Simulation summary

Formula	Space group	Case	Theory	Remark	Result
HfTiPd2Ge4	P4mm	-	HSE06	without LO-TO splitting	highest optical phonon frequency at Γ 242 cm^-1
Ni5PbAs	P4/mmm	-	PET-OMat-S (machine-learned potential)	-	modulus of rigidity (Hill average) 47.86 GPa; Young's modulus (Voigt–Reuss–Hill average) 129.5 GPa; elastic stiffness c11 200.6 GPa; elastic stiffness c12 120.3 GPa; elastic stiffness c13 118.6 GPa; elastic stiffness c33 202.0 GPa
tetragonal Rh2UGe2	P4/nmm	-	r2SCAN	not the ground state	net magnetic moment μ 0.53 Bohr magnetons per atom
CaAu$_2$Sn$_7$	I4/mmm, No. 139	+0.75% [001] uniaxial strain	r2SCAN	-	mean transverse normal strain -0.282 %
NiIr$_2$Si$_2$	P$\bar{3}$m1, No. 164	lattice parameters set to RuIr$_2$Si$_2$ values	HSE06	-	density of states N(E) averaged over approximately E$_F$ ± 0.2 eV 0.437 states/eV per atom
CoPt$_4$Ni$_3$Si$_4$	Pm, No. 6	-	r2SCAN	-	calculated electronic band gap 0.00 eV
Ba$_2$YAgO$_4$	P4/mmm, No. 123	-	HSEsol	-	V/N 19.5 Å^3/atom
Cd$_3$Zn$_3$S$_2$Se$_4$	P3m1, No. 156	-	SevenNet-0 (machine-learned potential)	-	V/N 25.5 Å^3/atom
ordered AlAs$_{0.75}$Sb$_{0.25}$	I2$_1$2$_1$2$_1$, No. 24	-	PBEsol	-	electron effective mass m* 0.32 m0
MnRh$_2$Ga	Fm$\bar{3}$m, No. 225	-	rSCAN	-	density of states N(E) averaged over approximately E$_F$ ± 0.2 eV 0.601 states/eV per atom; average v$_F$ 2.984 10⁵ m/s; spin polarization ratio near the Fermi energy 65.70 %; largest local spin magnetic moment μ$_{spin}$ 3.684 Bohr magnetons
Ca$_2$Au$_2$Cd$_3$	C2/m, No. 12	lattice parameters set to Ca$_2$Au$_2$Ag$_3$ values	r2SCAN	-	mean NN distance 2.858 Å; first-shell ⟨d⟩ at the Cd site 3.082 Å
FeNi5As	P4/mmm	at 2.5 GPa	PBEsol	-	density of states N(E) averaged over approximately E$_F$ ± 0.2 eV 0.509 states/eV per atom; spin polarization ratio near the Fermi energy -19.51 %; largest local spin magnetic moment μ$_{spin}$ 2.982 Bohr magnetons; spin-orbit-induced magnetic anisotropy energy (positive for an easy axis) -0.014 meV per atom; MAE density (easy axis if positive) -0.197 MJ/m³; orbital magnetic moment of the most magnetic element 0.054 Bohr magnetons
Pb5ZnSTe5	P3m1	-	PBEsol	-	electron effective mass m* 0.40 m0
D019 WIr3	P63/mmc	+4.5% shear strain between [11-20] and [1-100]	mBEEF	-	calculated electronic band gap 0.00 eV
Cu$_2$ZnSiS$_3$Te	P1, No. 1	-	r2SCAN	doubtful: it includes the strain energy of another functional's geometry	formation energy from the elements -0.52 eV per atom
SrLa$_2$SnO$_6$	R3, No. 146	-	r2SCAN	-	formation energy from the elements -3.06 eV per atom